DFT results

| Formula | Symmetry | Case | Method | Result |
|---|---|---|---|---|
| luzonite-type Ga3AlAs4 | - | bismuth-on-arsenic substitution, ordered phase of the alloy | r2SCAN | Bader charge of the Bi atom (defect charge 0) -0.72 e |
| rhombohedral BaTiO3 | R3m | Bi on Ba's site | r2SCAN | Bader charge of the Bi atom (defect charge +1) 1.95 e |